Calculated properties

* (0 0 1) monoclinic Au$_{3}$Ag$_{2}$In surface (P2/m), 19.2 Å film: r²SCAN γ$_{surf}$ 0.78 J/m2
* (1 0 1) tetragonal Ti$_{4}$CoBi$_{2}$ surface (I4/mcm), 6.5 Å film: r²SCAN electronic DOS in a window of about ±0.2 eV centered on the Fermi energy 1.019 states/eV per atom
* RbSmC2O6 (C2/c), (001) surface, 6.7 Å film: PBEsol mean nearest-neighbour (NN) spacing 1.544 angstrom, slab thickness between the outermost nuclei 5.242 angstrom, shortest interatomic contact 1.275 angstrom
* Ti2CoNi2Si4 (P-3m1), neutral Ni vacancy, 36-atom cell, from the pure elements: r2SCAN-L (remark: doubtful: it includes the strain energy of another functional's geometry) formation enthalpy 1.97 eV
* Hf3Ge2 (P4/mbm), Ag substituting for Hf (4-fold site), 1 in 18: HSE06 electronic DOS in a window of about ±0.4 eV centered on the Fermi energy 0.402 states/eV per atom
* tetragonal Fe$_{9}$Co$_{2}$Pt (P4/mmm): PBEsol electronic DOS in a window of about ±0.4 eV centered on the Fermi energy 0.769 states/eV per atom, spin polarization near the Fermi level -19.03 %, largest local magnetic moment (spin contribution) 2.724 Bohr magnetons
* Ni2SnSb (P-6m2): PBEsol electronic DOS in a window of about ±0.2 eV centered on the Fermi energy 0.493 states/eV per atom, ⟨v$_{F}$⟩ 6.556 10⁵ m/s, G$_{VRH}$ 58.71 GPa, polycrystalline Young's modulus (Hill) 153.4 GPa, single-crystal elastic constant C11 192.4 GPa, single-crystal elastic constant C12 108.4 GPa
* (1 1 0) tetragonal Pt$_{5}$Ni$_{4}$ surface (I4/mmm), 11.3 Å film: PBEsol electronic DOS in a window of about ±0.2 eV centered on the Fermi energy 1.597 states/eV per atom, spin polarization near the Fermi level -45.83 %, largest local magnetic moment (spin contribution) 0.788 Bohr magnetons
* hexagonal Ti$_{5}$In (P$\bar{6}$2m): PBEsol (remark: without LO-TO splitting) top zone-centre optical mode 253 cm-1
* Y3AuAl3Si2 (P-62m), (10-10) surface, 12.0 Å film: LDA vacuum work function 3.11 eV
* tetragonal TaMo$_{3}$W$_{2}$Al$_{2}$ (I4mm): PBEsol bulk modulus B$_{0}$ 221 GPa
* cubic Cr$_{6}$AlP (Pm$\bar{3}$), neutral Cr antisite on the Al site, 32-atom cell, from the pure elements: MACE-MPA-0 (machine-learned potential) formation enthalpy 0.15 eV
* Sr2La4Sn3O2 (I4/mmm), (101) surface, 9.7 Å film: PBEsol γ$_{surf}$ 0.76 J/m2
* Al2 Ga1 In1 O6 (#160), Zn_In, 1 in every 4 substituted: HSE06 (remark: doubtful: it includes the strain energy of another functional's geometry) ΔE$_{sub}$ 2.73 eV
* orthorhombic BiAlO$_{3}$ (Pcca): HISS+SOC calculated band gap E$_{g}$ 3.87 eV
* (0001) rhombohedral CoTiO$_{3}$ surface (R$\bar{3}$), 18.4 Å film: r²SCAN (remark: doubtful: it includes the strain energy of another functional's geometry) γ$_{surf}$ 1.24 J/m2
* (0 0 1) tetragonal Ti$_{5}$CN$_{4}$ surface (I4/mmm), 10.6 Å film: rMS-RPBEl calculated band gap E$_{g}$ 0.00 eV
* rhombohedral Al$_{5}$B$_{2}$P$_{2}$As$_{5}$ (R3m), Pb dopant on an Al site (site 2 of 5), 1 in 15: r²SCAN lattice constant a 3.814 angstrom, c-axis length 66.59 angstrom, avg. dopant–NN distance (4 neighbors) 2.695 angstrom, relative change in mean atomic volume 1.873 %
* cubic Ba$_{2}$ScIrO$_{6}$ (Fm$\bar{3}$m), Br dopant on an O site, 1 in 18: r²SCAN electronic DOS in a window of about ±0.4 eV centered on the Fermi energy 0.259 states/eV per atom, spin polarization near the Fermi level -72.11 %, net spin magnetization integrated over the cell 5 Bohr magnetons, largest local magnetic moment (spin contribution) 0.857 Bohr magnetons
* (1 0 0) orthorhombic LaPtGa$_{2}$Al surface (Imm2), 4.3 Å film: PBEsol calculated band gap E$_{g}$ 0.00 eV
* tetragonal PtZn$_{3}$ (I4/mmm), Pd dopant on a Pt site, 1 in 9: r2SCAN+SOC electronic DOS in a window of about ±0.4 eV centered on the Fermi energy 0.218 states/eV per atom
* triclinic TlCr$_{3}$Se$_{5}$ (P$\bar{1}$): PBEsol+DMFT maximum PM-phase persistent d-shell moment 3.160 Bohr magnetons, instantaneous d-shell moment (maximum over sites) 3.390 Bohr magnetons
* tetragonal ScAgCr$_{2}$O$_{8}$ (I$\bar{4}$m2), Nb dopant on a Cr site (site 2 of 2), 1 in 6: PBEsol net spin magnetization integrated over the cell 0.999 Bohr magnetons, largest local magnetic moment (spin contribution) 0.249 Bohr magnetons
* monoclinic Li$_{3}$TaO$_{4}$ (P2/c), Pt dopant on a Li site (site 3 of 3), 1 in 12: HSE06 calculated energy separation between the highest filled and lowest empty states 2.328 eV, net spin magnetization integrated over the cell 1 Bohr magnetons, largest local magnetic moment (spin contribution) 0.660 Bohr magnetons